We ran r²SCAN on the indium gallium arsenide In₂GaAs₃ (space group #156) and found that its bulk modulus is 60 GPa.

When Ge3SSe2 (space group P-3m1) is calculated with DFT-LDA, the bulk modulus is 71 GPa.

When MgHfFe₂Pt₂ intermetallic (space group #44) is calculated with MACE-MPA-0 (machine-learned potential), the bulk modulus is 174 GPa.

We ran GFN1-xTB (tight binding) on the niobium tungsten molybdenum sulfide NbWMo₂S₈ (space group #25) and found that its bulk modulus is 55 GPa.

We ran r2SCAN+rVV10 on TaSe₂ (tantalum diselenide) (space group #205) and found that its bulk modulus is 118 GPa. When TaSe2 (phase not stated) is measured, the bulk modulus is 44 GPa.

When CdZnSe2 (space group P3m1) is calculated with Stillinger-Weber (force field), the bulk modulus is 60 GPa.

When Y2ScAlN4 (space group R3m) is calculated with MACE-MPA-0 (machine-learned potential), the bulk modulus is 185 GPa.

When Ga₃P₂As (space group #44) is calculated with GFN1-xTB (tight binding), the bulk modulus is 65 GPa.